Computed values

We ran LDA on La4TiPS2 in P2/m and found that its N(E) within ~0.2 eV of E_F is 1.028 states/eV per atom and its spin polarization around the Fermi energy is 31.41 %. When MgTiFe4 in F-43m, cubic (+0.5% uniaxial strain along [111]) is calculated with SCAN+rVV10 (remark: doubtful), the N(E) within ~0.2 eV of E_F is 0.751 states/eV per atom, the spin polarization around the Fermi energy is -23.79 % and the largest local magnetic moment (spin contribution) is 2.029 μB. We ran r2SCAN on YAgO3 in R-3c (on the lattice of YCuO3) and found that its average nearest-neighbor distance ⟨d_NN⟩ is 2.003 angstrom and its ⟨d_NN⟩ (Ag site, 6-fold coordination) is 1.975 angstrom. When SnZn5Se2Te4 in P3m1, trigonal is calculated with MVS, the direction-averaged hole mass m_h (harmonic mean) is 0.403 mₑ.